| Crystal | Symmetry | Functional | Remark | E − E(Pc) [meV atom⁻¹] |
|---|---|---|---|---|
| ordered Hf₀.₅Ti₀.₅O₂ | I4₁/a | SevenNet-l3i5 (machine-learned potential) | - | 10.03 |
| HfZrO4 | P21/c | GGA-PBEsol | - | 65.91 |
| M'-TaLuO₄ | - | MACE-MPA-0 (machine-learned potential) | doubtful: it relaxed to a cell whose proportions differ from the given one's by over 8% | -22.26 |